Simulation summary

Within DFT (PBE), NbWSe$_{3}$Te (space group P3m1, No. 156) (remark: doubtful) is found to have an average DOS within approximately ±0.4 eV of the Fermi level of 0.458 states/eV per atom.
TaSSe (space group P3m1, No. 156) was studied in DFT (PBEsol) (remark: doubtful), where its average DOS within approximately ±0.4 eV of the Fermi level equals 0.638 states/eV per atom.
Within r2SCAN meta-GGA, MoN (space group P63/mmc) is found to have an average DOS within approximately ±0.4 eV of the Fermi level of 0.383 states/eV per atom.
Within r²SCAN+SOC, the neutral lead vacancy (VPb) (next to 4 C) in Pb$_{4}$C$_{3}$Ge (space group P-4m2, No. 115) (supercell of 32 atoms) (remark: doubtful) is found to have an average DOS within approximately ±0.4 eV of the Fermi level of 0.244 states/eV per atom.